non-crystalline ZrO2 confined between the (001) faces of two TiN electrodes, Ti atom (bonded to 5 N at 2.04 to 2.14 Å; in the electrode's outer plane) in a stack / r²SCAN ΔSCF (remark: atoms' shifts narrowly missed their lab check; one small model of the interface; the stack has a lower, rebuilt form) / core-level Ti 2p3/2 binding energy (from the Fermi level, calibrated to one measured line) 455.05 eV / core-level Ti 2p binding-energy shift (relative to the mean line inside the electrode) -0.08 eV
bare, unpassivated (100) TiN, surface Ti atom (bonded to 5 N, and to F of the adsorbate; 0.1 Å above the adsorbate-free surface's top heavy atom; one of 4 alike) beside reacted SF6 (split into F2S (with no bond to the surface) and 4 × F (on Ti)), areal coverage of 0.86 per square nanometer / r²SCAN ΔSCF on r²SCAN+rVV10 geometries (remark: its lab check passed, but had no case like this; its calibration, in a metal, may not carry over; other products may be lower) / core-level Ti 2p3/2 binding energy (from the Fermi level, calibrated to one measured line) 455.67 eV
amorphous HfO2 film with TiN(001) top and bottom electrodes and 5.2 × 10¹⁴ cm⁻² of extra oxygen, Ti atom (bonded to 5 N at 2.00 to 2.15 Å and 1 C at 2.15 Å; bonded to the added C; in the electrode's outer plane) at C on O's site (in the electrode's outer plane) in a stack / PBEsol ΔSCF on r²SCAN geometries (remark: atoms' shifts narrowly missed their lab check; one small model of the interface; the stack has a lower, rebuilt form; includes a wider rearrangement of the stack; atoms move off their sites) / core-level Ti 2p3/2 binding energy (from the Fermi level, calibrated to one measured line) 455.81 eV / core-level Ti 2p binding-energy shift (relative to the mean line inside the electrode without the defect) 0.30 eV / initial-state part of the Ti 2p shift (relative to the mean line inside the electrode without the defect) 0.09 eV / final-state (screening) part of the Ti 2p shift (relative to the mean line inside the electrode without the defect) 0.21 eV
bare anatase TiO2(101), surface Ti atom (bonded to 5 O, and to N of the adsorbate; 0.4 Å below the adsorbate-free surface's top heavy atom) beside the adsorbed product of the step SiMe3(NMe2) → SiMe3* + NMe2*, coverage 0.86 per nm² / r²SCAN ΔSCF on r²SCAN+rVV10 geometries (remark: its lab check passed, but had no case like this; its calibration, in a metal, may not carry over; the product may have lower forms; less sure for a transition metal in a compound) / core-level Ti 2p3/2 binding energy (from the vacuum level of the adsorbate-free surface, calibrated to one measured line) 462.96 eV
clean (001)-oriented C54 TiSi2 surface, surface Ti atom (bonded to 8 Si, and to As of the adsorbate; level with the adsorbate-free surface's top heavy atom) beside intact adsorbed AsH3, areal coverage of 0.64 per square nanometer / r²SCAN ΔSCF on r²SCAN+rVV10 geometries (remark: its lab check passed, but had no case like this; the thin slab distorts; the surface is metastable, as it has a lower form; its calibration, in a metal, may not carry over; at best metastable, as a reacted form is lower) / core-level Ti 2p3/2 binding energy (from the Fermi level, calibrated to one measured line) 453.73 eV
bare, unpassivated amorphous Al2O3, Ti atom (in Cl3Ti; bonded to 3 Cl, and to 2 O of the surface) of reacted TiCl4 (split into Cl3Ti (on Al and O) and Cl (on Al)), areal coverage of 0.90 per square nanometer / HSE06 ΔSCF on r²SCAN+rVV10 geometries (remark: its lab check passed, but had no case like this; one small patch, and a learned potential made the glass; its calibration, in a metal, may not carry over; other products may be lower; less sure, as electrons probably drifted into a level that the hole pulls down; less sure for a transition metal in a compound) / core-level Ti 2p3/2 binding energy (from the vacuum level of the adsorbate-free surface, calibrated to one measured line) 464.33 eV